Computed values

crystal; space group; case; theory; remark; result
Si8C5Ge3; Cm; -; r2SCAN; -; electronic DOS in a window of about ±0.4 eV centered on the Fermi energy 0.109 states/eV per atom
Mn3Co4Pt; P-4m2; -; N12; doubtful; "electronic DOS in a window of about ±0.4 eV centered on the Fermi energy 1.325 states/eV per atom; spin polarization near the Fermi level -26.69 %; maximum spin magnetic moment on a single atom 2.736 μB"
Ca4MgIn3; R-3m; Ag replacing Mg, 1 in 4; PBEsol; -; electronic DOS in a window of about ±0.4 eV centered on the Fermi energy 0.520 states/eV per atom
YPd6Ga4; P-6m2; neutral Ga monovacancy (9-fold site), 33-atom cell; PBEsol; -; electronic DOS in a window of about ±0.4 eV centered on the Fermi energy 0.402 states/eV per atom